DFT (r2SCAN) run on ErSb contact on Si(110) finished: interfacial energy σ = 1.07 J m-2
DFT (r2SCAN) run on In on amorphous HfO2 (remark: a learned potential made the glass; this method failed a lab check: effective work function on HfO₂) finished: effective metal work function = 4.028 eV
hybrid DFT (HSE06) run on Te substituting for As at the TiN(001)/In0.5Ga0.5As(001) interface, 1.44×10¹⁴ per cm² (remark: the reference site may not be converged; an idealized interface; the same calculation in r2SCAN failed its lab check on Si and Ge) finished: bulk-to-interface segregation energy ΔE_seg (In0.5Ga0.5As bulk reference) = -1.18 eV
r²SCAN+rVV10 run on Ru(10-11)/monolayer ZrSe2 junction finished: energy per unit area to separate the interface into unrelaxed slabs = 1.885 J m-2, interfacial separation d_int = 2.021 angstrom, work function Φ of the contact = 5.010 eV, change in vacuum level upon adsorption of the 2D material = 0.023 eV
r²SCAN+rVV10 with HSE06 band edges run on I4/mmm Ba2ZrS4(001) on Cm InGa3N4(010) [wurtzite (11-20)] finished: band offset VBM(Ba2ZrS4) − VBM(InGa3N4) = 0.09 eV, band offset CBM(Ba2ZrS4) − CBM(InGa3N4) = -0.74 eV
r²SCAN+rVV10 run on Ag(100) [Fm-3m]/TaON(11-1) [P21/c] interface (remark: this method failed a lab check: work of separation) finished: separation work = 0.94 J m-2
DFT (r2SCAN) run on NbAu2 contact on β-Ga2O3(001) finished: interfacial energy σ = -0.66 J m-2
r²SCAN+rVV10 run on Im-3m Ta(110) on Pnma Co2Si(101) finished: separation work = 5.68 J m-2, shortest film–substrate distance = 2.31 angstrom, junction contact potential = -0.06 eV
HSE06 with spin–orbit coupling run on GaSb0.5As0.5/In0.3125Al0.6875As0.8125Sb0.1875 interface grown on InP(001) finished: band offset CBM(In0.3125Al0.6875As0.8125Sb0.1875) − CBM(GaAs0.5Sb0.5) = 0.273 eV, band offset VBM(GaAs0.5Sb0.5) − VBM(In0.3125Al0.6875As0.8125Sb0.1875) = 0.487 eV, calculated bandgap of GaSb0.5As0.5 = 0.741 eV, calculated bandgap of In0.3125Al0.6875As0.8125Sb0.1875 = 1.501 eV
r²SCAN+rVV10 run on bilayer MoTe2 (remark: this method failed a lab check: work of separation) finished: interfacial work of separation = 0.359 J m-2
r²SCAN+rVV10 with HSE06 band edges run on PdTe2/monolayer SnSe junction (remark: this method failed a lab check: a barrier's change between two contacts, against spectra) finished: φ_Bn = 1.099 eV, φ_Bp = 0.446 eV
DFT (r2SCAN) run on Pt2Si contact on AlGaN2(000-1) finished: interfacial energy σ = 1.86 J m-2
r²SCAN+rVV10 with HSE06 band edges run on MgGeAs2(100) [I-42d] with an InGa3N4(010) [Cm] [wurtzite (11-20)] overlayer finished: band offset VBM(InGa3N4) − VBM(MgGeAs2) = -1.00 eV, band offset CBM(InGa3N4) − CBM(MgGeAs2) = -0.33 eV
dielectric-dependent PBE0 run on Ge/amorphous Y0.7Ga0.3O1.5 interface (remark: a learned potential made the glass; this method failed its lab check) finished: calculated insulator band gap = 5.531 eV
r²SCAN+rVV10 run on Pm-3m YPt3(110) on P42/mnm MnF2(100) (remark: this method failed a lab check: work of separation) finished: separation work = 1.65 J m-2
r²SCAN+rVV10 with HSE06 band edges run on AlP(110) [F-43m] with a Zn2V2O7(021) [C2/m] overlayer finished: band offset VBM(Zn2V2O7) − VBM(AlP) = -1.43 eV, band offset CBM(Zn2V2O7) − CBM(AlP) = -0.25 eV
a dielectric-dependent hybrid with spin–orbit coupling run on YScO3/Ca0.5Ba0.5SnO3 interface grown on GdScO3(001) (remark: this method failed a lab check: barrier for electrons) finished: band offset CBM(Ba0.5Ca0.5SnO3) − CBM(YScO3) = -3.208 eV
DFT (r2SCAN) run on Pt2Si contact on ZnO(10-10) finished: interfacial energy σ = 0.98 J m-2
r²SCAN+rVV10 with HSE06 band edges run on R-3m KNdS2(10-14) on P-3m1 CaMg2As2(10-11) (remark: 4f levels left out) finished: band offset VBM(KNdS2) − VBM(CaMg2As2) = -1.81 eV, band offset CBM(KNdS2) − CBM(CaMg2As2) = -0.58 eV
r²SCAN+rVV10 run on P-4m2 AlInAs2(112) [zincblende (110)] on P-4m2 InGaP2(100) [zincblende (110)], fit 3 (remark: not checked against measurements) finished: band offset VBM(AlInAs2) − VBM(InGaP2) = 0.23 eV, band offset CBM(AlInAs2) − CBM(InGaP2) = -0.03 eV
DFT (r2SCAN) run on NiSi contact on Si(110), with interfacial O finished: interfacial energy σ = 0.18 J m-2
DFT (r2SCAN) run on crystalline MgMo electrode on amorphous Al2O3, with 2 interfacial O atoms per nm² (remark: a learned potential made the glass; this method failed its lab check) finished: effective metal work function = 3.514 eV
r²SCAN+rVV10 run on FeB-structured TiB(210)–TiAl(101) interface finished: ideal work of separation (W_sep) = 4.10 J m-2, min(W_sep, 2γ_metal) = 4.09 J m-2, contact angle = 0 degrees, equilibrium interface separation d_eq = 1.78 angstrom
r²SCAN+rVV10 run on Ti2AlN(0001) [P63/mmc]/BeO(10-10) [P63mc] interface (remark: this method failed a lab check: work of separation) finished: separation work = 1.68 J m-2
r²SCAN with HSE06 band edges run on Os3Y electrode on amorphous HfO2 (remark: a learned potential made the glass; doubtful) finished: φ_Bp = 4.265 eV
DFT (r2SCAN) run on TiSi2 contact on Si(001), with interfacial B finished: interfacial energy σ = 1.50 J m-2
r²SCAN+rVV10 run on Bi(01-12) [R-3m]/CaZnF4(101) [I41/a] interface (remark: this method failed a lab check: work of separation) finished: separation work = 0.38 J m-2
DFT (r2SCAN) run on NbCrN contact on β-Ga2O3(001) finished: interfacial energy σ = -0.29 J m-2
DFT (r2SCAN) run on Tl on 6H-SiC(0001) finished: interfacial energy σ = 2.36 J m-2
r²SCAN+rVV10 with HSE06 band edges run on CuTe(001) [Pmmn] on a SiSe2(100) [Ibam] substrate (remark: this method failed a lab check: a barrier's change between two metals on one substrate) finished: φ_Bn = 1.04 eV, φ_Bp = 1.62 eV
HSE06 with spin–orbit coupling run on AlP0.875As0.125/In0.125Ga0.875P0.9375Sb0.0625 interface grown on AlP0.875As0.125(001) finished: band offset CBM(In0.125Ga0.875P0.9375Sb0.0625) − CBM(AlAs0.125P0.875) = 0.517 eV, band offset VBM(AlAs0.125P0.875) − VBM(In0.125Ga0.875P0.9375Sb0.0625) = -0.775 eV, calculated bandgap of AlP0.875As0.125 = 2.169 eV, calculated bandgap of In0.125Ga0.875P0.9375Sb0.0625 = 1.910 eV
r²SCAN with hybrid band edges run on 4H-SiC/amorphous Ti0.2Si0.8O2 interface (remark: a learned potential made the glass) finished: valence-band offset ΔE_v (barrier for holes) = 2.984 eV